Calculated properties

Q: What does r2SCAN meta-GGA give for Mg2AsN3 [Cmc21] (+1.12% shear strain between [100] and [001])?
A: The median optical transition energy is 8.501 eV, the elastic strain energy is 0.428 meV/atom and the shearing stress (τ) is 0.971 GPa.

Task: estimate the evGW0@r2SCAN result for orthorhombic GaScRbF7 [Amm2, No. 38].
Answer: median optical transition energy 18.59 eV

Q: What does r2SCAN meta-GGA give for HfSe3 [P21/m] (-2% biaxial strain in the (001) plane)?
A: The median optical transition energy is 4.224 eV.

Task: estimate the MS1 result for MgPb3S2SeTe [I4mm] (+1.6% uniaxial strain along [110], other dimensions held).
Answer: median optical transition energy 2.986 eV